Within r²SCAN+D3(BJ), trigonal In2 O1 Ti6 (P-3m1, #164) is found to have an E_form of -0.87 eV/atom. Within GGA-PBEsol, rhombohedral Ag2 Ca1 Ge1 (R-3m, #166) is found to have an atomic volume of 21.0 A^3/atom. Within MACE-MPA-0 (machine-learned potential), trigonal As1 Cs1 K1 Na1 (P-3m1, #164) is found to have a bulk modulus K of 10 GPa. monoclinic O8 P2 Sr1 Ti1 (C2/m, #12) was studied in GGA-PBEsol (remark: without LO-TO splitting), where its ω_max(Γ) equals 1170 cm^-1. cubic Cr1 Fe1 Ta2 (Fm-3m, #225) (biaxially strained by +1% in the (001) plane) was studied in GGA-PBEsol, where its near-Fermi-level density of states (DOS, window half-width ≈ 0.2 eV) equals 0.511 states/eV per atom, its average electron speed at the Fermi level equals 2.920 10⁵ m/s, its elastic strain energy equals 4.576 meV per atom and its mean in-plane stress (negative in compression) equals 5.141 GPa. rhombohedral Mg1 Se3 Te2 Zn4 (R3m, #160) (biaxially strained by -1% in the (0001) plane) was studied in HSE, where its theoretical band gap Eg equals 1.53 eV. Within HSE, trigonal N1 Zr6 (P-31m, #162) is found to have a near-Fermi-level density of states (DOS, window half-width ≈ 0.2 eV) of 0.535 states/eV per atom. Within HISS+SOC, monoclinic antimony sulfide (Sb2S3) (P21/c, #14) is found to have a theoretical band gap Eg of 2.52 eV. Experiment gives Sb2S3 (orthorhombic) a band gap of 1.7 eV (0 K, approximate). tetragonal Ge1 Si4 Sn1 (I-4m2, #119) ([110], [001] shear strain component = +1.2%) was studied in GGA-PBEsol, where its minimum optical phonon frequency ω_min at the Γ point (imaginary modes negative) equals 75.60 cm^-1. Within r²SCAN, cubic Al1 Mo1 (Fd-3m, #227) is found to have a density of 6.852 g/cm3, a mean nearest-neighbour distance of 2.685 angstrom, a lattice parameter a of 6.200 angstrom and an avg. NN distance at the Mo site (8 neighbors) of 2.685 angstrom. VSn3O8 (Immm) was studied in HSEsol (remark: doubtful), where its hole conductivity effective mass (directional harmonic mean) equals 2.432 m_e. orthorhombic Al1 Ni2 Y2 (Immm, #71) (with the lattice vectors of Er2Ni2Al) was studied in r²SCAN, where its near-Fermi-level density of states (DOS, window half-width ≈ 0.2 eV) equals 0.619 states/eV per atom.